Calculated properties

At the r2SCAN shifted to the HSE06 gap level, AlBe2LiS4 (space group No. 121) shows a direct absorption edge (α = 1 μm⁻¹) of 4.92 eV, a calculated absorption onset relative to the band gap of 0.70 eV, a direct absorption edge (α = 10 μm⁻¹) of 5.98 eV, a 589 nm absorption coefficient due to k-conserving transitions of 0.00 per μm and a theoretical maximum power conversion efficiency of a 0.5 μm thick solar cell from direct absorption of 0.0 %. At the r2SCAN+U+rVV10 shifted to the HSE06 gap level, rubidium tetrachloromanganate(II) (space group No. 139) shows a direct absorption edge (α = 1 μm⁻¹) of 5.70 eV, a calculated absorption onset relative to the band gap of 0.30 eV, a direct absorption edge (α = 10 μm⁻¹) of 6.33 eV, a 589 nm absorption coefficient due to k-conserving transitions of 0.00 per μm and a theoretical maximum power conversion efficiency of a 0.5 μm thick solar cell from direct absorption of 0.0 %. At the r2SCAN shifted to the HSE06 gap level, Cu2O5Sc2 (space group No. 33) shows a direct absorption edge (α = 1 μm⁻¹) of 3.59 eV, a calculated absorption onset relative to the band gap of 0.06 eV, a direct absorption edge (α = 10 μm⁻¹) of 3.93 eV, a 589 nm absorption coefficient due to k-conserving transitions of 0.00 per μm and a theoretical maximum power conversion efficiency of a 0.5 μm thick solar cell from direct absorption of 0.9 %. According to r2SCAN+U+rVV10 shifted to the HSE06 gap, BrCl3Ti2 (space group No. 31) has a direct absorption edge (α = 1 μm⁻¹) of 2.81 eV, a calculated absorption onset relative to the band gap of 0.22 eV, a direct absorption edge (α = 10 μm⁻¹) of 2.87 eV, a 589 nm absorption coefficient due to k-conserving transitions of 0.00 per μm and a theoretical maximum power conversion efficiency of a 0.5 μm thick solar cell from direct absorption of 5.2 %.